First-principles data

RPBE//rev-vdW-DF2 run on the reaction H2O2* → OOH* + H* on Mo(110) precovered with 2.9 (CH3)3CN per nm², 1.75 nm² cell (remark: only an estimate, as no saddle converged; a reactant or product has no intact minimum; the clean surface's cell may differ in width; the clean surface's value is doubtful) finished: energy of the transition state less that on the clean surface, both relative to the gas = 0.35 eV
rev-vdW-DF2 run on reaction AlH(CH3)2* → AlH(CH3)* + CH3* on Al-terminated θ-CuAl2(001) precovered with 1.1 iPr-amd per nm², 1.83 nm² cell, iPr-amd: N,N'-diisopropylacetamidinate (remark: this method missed its lab check on clean surfaces' barriers; the clean surface's cell may differ in width) finished: energy of the transition state less that on the clean surface, both relative to the gas = 0.01 eV
rev-vdW-DF2 run on reaction Rh(acac)(cod)* + O* → Rh(cod)* + CH3C(O)2CHC(CH3)O* on Rh(211) precovered with 7.9 O per nm², 1.78 nm² cell, acac: acetylacetonate, cod: 1,5-cyclooctadiene (remark: this method missed its lab check on clean surfaces' barriers; the layer rearranges into a higher form than its reference, and a lower one may exist; the clean surface's value is doubtful; the clean surface was searched harder than the layer; only an estimate, as no saddle converged; it binds differently on the clean surface; the clean surface's cell may differ in width) finished: energy of the transition state less that on the clean surface, both relative to the gas = 2.61 eV
optB88-vdW//rev-vdW-DF2 run on step CO2* → CO* + O* on CO-precovered NiSi(111) (Ni/Si termination, 8.6 CO nm⁻²), in-plane cell area 1.16 nm² (remark: the same calculation in rev-vdW-DF2 missed its lab check on clean surfaces' barriers) finished: energy of the transition state less that on the clean surface, both relative to the gas = 0.35 eV
r²SCAN+rVV10//rev-vdW-DF2 run on the reaction Ru(CH3C(CH)CHC(CH2)CH3)* → Ru* + CH3C(CH)CHC(CH2)CH3* on Ru(10-15) precovered with 13.3 O per nm², 1.35 nm² cell (remark: the same calculation in rev-vdW-DF2 missed its lab check on clean surfaces' barriers; the layer rearranges into a higher form than its reference, and a lower one may exist; the search may have missed a lower arrangement of the layer; the clean surface was searched harder than the layer; it binds differently on the clean surface) finished: energy of the transition state less that on the clean surface, both relative to the gas = 6.82 eV
RPBE//rev-vdW-DF2 run on the reaction N2H4* → NH2NH* + H* on Ir(211) precovered with 1.6 hfac per nm², 1.82 nm² cell, hfac: hexafluoroacetylacetonate (remark: the clean surface's cell may differ in width) finished: energy of the transition state less that on the clean surface, both relative to the gas = -0.42 eV
r²SCAN+rVV10//rev-vdW-DF2 run on reaction Si3H8* → SiH3SiH2* + SiH3* on Co/Si-terminated CoSi(100) precovered with 1.9 (EtCp) per nm², in-plane cell area 1.56 nm² (remark: the same calculation in rev-vdW-DF2 missed its lab check on clean surfaces' barriers; the slab's lower magnetic state isn't used; the clean surface's cell may differ in width) finished: energy of the transition state less that on the clean surface, both relative to the gas = 0.65 eV